Within r²SCAN, an O atom (bonded to 1 In, 1 Ga and 2 Zn; 3.24 Å from the defect) at an O vacancy (charge 0; the missing O was bonded to 1 In, 1 Ga and 2 Zn; nearest metals Ga at 1.7 Å, Zn at 1.8 Å, Zn at 2.3 Å, In at 2.4 Å and Zn at 3.2 Å) in InGaZnO4 (amorphous) (remark: not checked against measurements; a learned potential made the glass; with the core hole its sign may differ) is found to have an initial-state oxygen 1s core-electron binding energy minus its mean value in the film without defects of 0.33 eV and a change in the atom's initial-state O 1s binding energy on introducing the defect of -0.34 eV.